First-principles data

[r2SCAN+rVV10] (010)-oriented AgCoF4 surface in Cmmm, 3.6 Å thick film (remark: not the ground state): EA = 6.66 eV
[hybrid DFT (HSE06)] Li5CuO4 in C2/m, neutral lithium vacancy defect (VLi) (site 2 of 3), 40-site supercell, all Δμ = 0 relative to the elemental phases (remark: doubtful: it includes the strain energy of another functional's geometry): energy of formation = 4.59 eV
[hybrid DFT (HSE06)] EuI2 in Pbca, neutral iodine vacancy defect (VI) (3-fold site), supercell of 24 atoms (remark: doubtful): theoretical max. energy gap near EF = 2.146 eV
[DFT (PBEsol)] Y8Pt3PSe4 in R-3m, substitutional lead on the platinum site (PbPt), 1/6 substitution: density of electronic states g(E) within roughly 0.4 eV on either side of the Fermi level = 0.581 states/eV per atom
[DFT (r2SCAN)] Ca2Cu4Si3P in P4mm: unit-cell edge length a = 4.002 Å, length of lattice vector c = 9.886 Å
[r2SCAN+D3(BJ)] (11-20)-oriented Zr4ZnInC2 surface in P-6m2, 8.3 Å thick film: density of electronic states g(E) within roughly 0.2 eV on either side of the Fermi level = 0.649 states/eV per atom
[HSEsol] LaBr3, (0001)-cut slab, around 11 angstroms thick, outermost bromine swapped out for iodine: ionisation energy = 6.75 eV
[hybrid DFT (HSE06)] ScAg2GaS4 in I-4, Pb substituting for Ga, 1 in 5: theoretical max. energy gap near EF = 1.639 eV, theoretical highest occupied to lowest unoccupied eigenvalue gap = 0.635 eV, net μ_spin per cell = 1 μ_B, max. atomic spin moment ms = 0.119 μ_B
[DFT (PBEsol)] Mg4PdAl, (100)-cut slab, around 10 angstroms thick, outermost magnesium swapped out for cadmium: work function φ = 4.19 eV
[hybrid DFT (HSE06)] TaTi3C4 in Cmmm, neutral Ta vacancy, 48-atom cell: density of electronic states g(E) within roughly 0.4 eV on either side of the Fermi level = 0.164 states/eV per atom
[r2SCAN+rVV10] Zr5IrGa2 in I4/mmm: density of electronic states g(E) within roughly 0.4 eV on either side of the Fermi level = 0.802 states/eV per atom
[vdW-DF2] Ca2Zn3Ge in Pmc21, (110) surface, 7.6 Å film (remark: doubtful: it includes the strain energy of another functional's geometry): specific surface energy = 0.79 J/m2
[DFT (r2SCAN)] ZnAl2Se4 in P-42m, substitutional gallium on the zinc site (GaZn), 1/8 substitution: net μ_spin per cell = 1 μ_B, max. atomic spin moment ms = 0.258 μ_B
[hybrid DFT (HSE06)] Cr2GaC MAX phase: density of electronic states g(E) within roughly 0.4 eV on either side of the Fermi level = 0.355 states/eV per atom
[DFT-LDA] ordered MoSe1.5Te0.5 in P3m1, substitutional indium on the molybdenum site (InMo) (next to 3 Se and 3 Te), 1/8 substitution (remark: doubtful: it includes the strain energy of another functional's geometry): ΔE_sub = 3.49 eV
[DFT (r2SCAN)] Y3AlN in Pm-3m, substitutional zinc on the aluminum site (ZnAl), 1/7 substitution: unit-cell edge length a = 4.768 Å, avg. dopant–NN distance (12 neighbors) = 3.365 Å, ΔV/V (per-atom volumes) = -0.035 %
[DFT (r2SCAN)] Sr2MnFeO6 in P4/mmm, neutral Mn-on-Fe antisite, 40-atom cell: average displacement of first-nearest-neighbor atoms away from the defect site = 0.003 Å, largest host-atom relaxation distance = 0.011 Å
[BLYP] CaMg6VO8 in P4/mmm: max. atomic spin moment ms = 2.619 μ_B
[HISS] YHBrI in P63mc, two-dimensional crystal, number of layers: 3 (remark: doubtful): ionisation energy = 6.71 eV
[hybrid DFT (HSE06)] (11-20)-oriented ordered Ba0.5Sr0.5O surface in P-6m2, 7.3 Å thick film: theoretical bandgap energy = 1.66 eV
[HSEsol] MgZn4Se5 in I-4, (100) surface, 18.0 Å film: theoretical bandgap energy = 1.94 eV
[DFT (r2SCAN)] Mo2Pd3 in I4/mmm: unit-cell edge length a = 2.735 Å, length of lattice vector c = 20.07 Å, mass density = 11.31 g/cm^3, average nearest-neighbour interatomic distance = 2.735 Å, min. internuclear distance = 2.735 Å
[DFT-LDA] zinc-blende Si0.5Ge0.5, substitutional copper on the silicon site (CuSi), 1/27 substitution (remark: doubtful: it includes the strain energy of another functional's geometry): ΔE_sub = 1.28 eV
[AM05] NbCo4Al5 in P4/mmm, neutral Co-on-Al antisite (site 1 of 3), 40-atom cell: density of electronic states g(E) within roughly 0.4 eV on either side of the Fermi level = 0.623 states/eV per atom, spin polarization P close to the Fermi level = -11.64 %, net μ_spin per cell = 3.406 μ_B, max. atomic spin moment ms = 1.624 μ_B